{"formula": "atomic H adsorbed on bare NiSi(010), in the setting Pnma, whose b is the shortest axis", "case": "coverage 0.89 per nm²", "xc": "r2SCAN+rVV10", "remark": "the thin slab distorts; the surface is metastable, as it has a lower form", "Bader charge on the adsorbate (net, positive for electron loss) [e]": -0.68, "ΔΦ_ads [eV]": 0.00, "modulus of the adsorbate's Hirshfeld-projected spin magnetic moment [μ_B]": 0.00}
{"formula": "MoO2(C2H5)F(ads) on Mo(110)", "xc": "rev-vdW-DF2", "remark": "some starts fell apart, so it may be short-lived", "Bader charge on the adsorbate (net) [e]": -2.06, "Δφ on adsorption at 1.12 nm² per adsorbate [eV]": -0.05, "highest harmonic vibrational frequency of the adsorbate [1/cm]": 3002}
{"formula": "CH3C(CH)NCHCHNC(CH3)CH3 adsorbate on the Al/Ni-terminated NiAl(110) facet", "xc": "rev-vdW-DF2", "Bader charge on the adsorbate (net) [e]": -1.53, "Δφ on adsorption at 1.64 nm² per adsorbate [eV]": -1.28, "highest harmonic vibrational frequency of the adsorbate [1/cm]": 3051}
{"formula": "SiOH on (110)-oriented tetragonal MoSi2 with a mixed Mo/Si terminating layer", "xc": "rev-vdW-DF2", "Bader charge on the adsorbate (net) [e]": -0.22, "Δφ on adsorption at 1.25 nm² per adsorbate [eV]": 0.00, "highest harmonic vibrational frequency of the adsorbate [1/cm]": 3698}